compound  symmetry  case  functional  result
Hf2Zr2S5Te3  Pm  sheet, 2 layers  r²SCAN+D3(BJ)  mean NN distance 2.630 Å; vertical distance between the top and bottom atoms 10.41 Å; mean layer spacing 6.480 Å
Ni6SnSe2  I4mm  (100) surface, 7.3 Å film  r2SCAN meta-GGA  mean NN distance 2.357 Å; distance between the top and bottom atomic planes of the slab 6.130 Å; shortest interatomic distance d<sub>min</sub> 2.249 Å